| Compound | Symmetry | Method | Magnetic moment per atom [μB/atom] |
|---|---|---|---|
| lithium calcium lanthanum selenide (LiCaLaSe3) | #44 | r²SCAN+rVV10 | 0.00 |
| Mg3Ru2Ge | Fd-3m | r²SCAN | 0.00 |
| Cu2Te (cuprous telluride) | #164 | r²SCAN+rVV10 | 0.00 |
| La2SbCl2 | P-3m1 | r²SCAN+rVV10 | 0.00 |